{"compound": "amorphous Ga-Zn mixed oxide with a molar Ga-to-Zn ratio of 2:1", "system": "O atom (bonded to 3 Ga at 1.83 to 2.00 Å), undefected host, quenched structure no. 1", "method": "r²SCAN", "remark": "such values missed their lab check; a learned potential made the glass", "¹⁷O quadrupolar coupling constant C_Q [MHz]": 5.56, "quadrupolar asymmetry parameter η_Q": 0.31}
{"compound": "low-density amorphous structure of InGaZnO4 at 5.53 grams per cubic centimetre", "system": "O atom (bonded to 2 In and 1 Ga; 3.23 Å from the defect) at interstitial H (charge -1; as a hydroxyl; nearest metals In at 2.5 Å, In at 2.7 Å, Ga at 2.9 Å, In at 3.0 Å and Ga at 3.0 Å)", "method": "HSE06 on r²SCAN geometries", "remark": "such values missed their lab check; a learned potential made the glass; it may ionize in a larger cell; metals trap two of the electrons, and in HSE06 such forms are almost never as stable as charge +1", "¹⁷O quadrupolar coupling constant C_Q [MHz]": 5.42}
{"compound": "amorphous Ga-Zn oxide (Ga:Zn = 1:5)", "system": "O atom (bonded to 4 Zn at 1.95 to 2.08 Å), defect-free, quenched sample 2", "method": "LAK on r²SCAN geometries", "remark": "such values missed their lab check; a learned potential made the glass; the sign means little, as η is near 1", "¹⁷O quadrupolar coupling constant C_Q [MHz]": 2.64}
{"compound": "amorphous 5:1:3 indium-gallium-zinc oxide", "system": "O atom (bonded to 2 In, 1 Ga and 1 Zn; 3.90 Å from the defect) at an O vacancy (charge +2; the missing O was bonded to 3 In and 1 Zn; nearest metals In at 2.3 Å, In at 2.3 Å, Zn at 2.6 Å, In at 2.6 Å and In at 3.7 Å)", "method": "HSE06 on r²SCAN geometries", "remark": "such values missed their lab check; a learned potential made the glass", "¹⁷O quadrupolar coupling constant C_Q [MHz]": -2.93}
{"compound": "amorphous 2:2:1 indium-gallium-zinc oxide", "system": "O atom (bonded to 1 In, 1 Ga and 1 Zn at 1.84 to 2.14 Å), undefected host, quenched structure no. 5", "method": "LAK on r²SCAN geometries", "remark": "such values missed their lab check; a learned potential made the glass", "¹⁷O quadrupolar coupling constant C_Q [MHz]": 3.69}
{"compound": "amorphous In-Ga-Zn oxide (In:Ga:Zn = 1:1:2)", "system": "O atom (bonded to 1 In and 3 Zn at 1.97 to 2.14 Å), defect-free, quenched sample 6", "method": "HSE06 on r²SCAN geometries", "remark": "such values missed their lab check; a learned potential made the glass; the sign means little, as η is near 1", "¹⁷O quadrupolar coupling constant C_Q [MHz]": 1.53}
{"compound": "amorphous 1:3:6 indium-gallium-zinc oxide", "system": "O atom (bonded to 4 Zn; 3.03 Å from the defect) at an O vacancy holding two H (charge +2; as one H on metal and a hydroxyl; the missing O was bonded to 1 In, 1 Ga and 2 Zn; nearest metals Ga at 1.9 Å, Zn at 2.0 Å, Zn at 2.2 Å, In at 3.1 Å and Ga at 3.5 Å)", "method": "LAK on r²SCAN geometries", "remark": "such values missed their lab check; a learned potential made the glass", "¹⁷O quadrupolar coupling constant C_Q [MHz]": -0.85}
{"compound": "amorphous Ga2O3", "system": "O atom (bonded to 3 Ga; 2.27 Å from the defect) at an O vacancy (charge +2; the missing O was bonded to 3 Ga; nearest metals Ga at 1.7 Å, Ga at 2.0 Å, Ga at 2.0 Å, Ga at 3.0 Å and Ga at 3.5 Å)", "method": "HSE06 on r²SCAN geometries", "remark": "such values missed their lab check; a learned potential made the glass; includes a lasting rearrangement of the glass", "¹⁷O quadrupolar coupling constant C_Q [MHz]": 6.18}